Computed values

According to HSE06, Pd substituting for Mo in A15 Mo3Pt in Pm-3n (4.17% Pd) (remark: doubtful) has a density of electronic states g(E) within roughly 0.4 eV on either side of the Fermi level of 0.704 states/eV per atom.
According to PBEsol, Y substituting for Ca in CaPd2Ga3 in P6/mmm (1 in 6) has a density of electronic states g(E) within roughly 0.4 eV on either side of the Fermi level of 0.428 states/eV per atom.
At the optB86b-vdW level, HfTaFe4 intermetallic in F-43m shows a density of electronic states g(E) within roughly 0.4 eV on either side of the Fermi level of 1.067 states/eV per atom, an electron spin polarization in an energy window around E_F of -21.08 % and a largest atomic spin magnetic moment of 1.781 μ_B.
At the LDA level, Mg6Pd2Cu intermetallic in P-3m1 shows a density of electronic states g(E) within roughly 0.4 eV on either side of the Fermi level of 0.330 states/eV per atom.
According to r2SCAN+rVV10, a neutral hydrogen interstitial (H_i) in MgRuNiGa intermetallic in Pmmm (cell size N_atoms = 32) has a density of electronic states g(E) within roughly 0.4 eV on either side of the Fermi level of 0.435 states/eV per atom.
According to r2SCAN, a neutral O vacancy in Y4O in Pm-3m (35-atom cell) has a density of electronic states g(E) within roughly 0.4 eV on either side of the Fermi level of 1.128 states/eV per atom.
According to rMS-RPBEl, tantalum replacing niobium (Ta_Nb) in 2H-niobium diselenide in P63/mmc (1 out of 8) has a density of electronic states g(E) within roughly 0.4 eV on either side of the Fermi level of 0.702 states/eV per atom.
According to rev-vdW-DF2, InAl3B4Sb6As2 in Cm has a density of electronic states g(E) within roughly 0.4 eV on either side of the Fermi level of 0.111 states/eV per atom and a mixing enthalpy with respect to P3m1 In2B2Sb3As and P3m1 Al2B2Sb3As of 5.751 meV per atom.
At the BEEF-vdW level, indium replacing tin (In_Sn) in Pd9Ag2Sn intermetallic in P4/mmm (1 out of 4) shows a density of electronic states g(E) within roughly 0.4 eV on either side of the Fermi level of 0.915 states/eV per atom.
According to PBEsol, a neutral native bismuth interstitial (Bi_i) in PtPd3Bi8 intermetallic in R-3 (cell size N_atoms = 24) (remark: doubtful: the cells may differ in a second way, such as a distortion that only some of them made, so their differences needn't come from the stated change) has a density of electronic states g(E) within roughly 0.4 eV on either side of the Fermi level of 0.473 states/eV per atom.
At the PBEsol level, Te substituting for Se in Y4AsP2Se in P2/m (1 in 4) shows a density of electronic states g(E) within roughly 0.4 eV on either side of the Fermi level of 0.231 states/eV per atom.
At the LDA level, a neutral selenium-site vacancy (V_Se) (next to 2 Cr and 1 Nb) in a sheet of niobium chromium selenide NbCr2Se6 (cell size N_atoms = 27) shows a density of electronic states g(E) within roughly 0.4 eV on either side of the Fermi level of 0.617 states/eV per atom, an electron spin polarization in an energy window around E_F of 22.12 % and a largest atomic spin magnetic moment of 2.492 μ_B.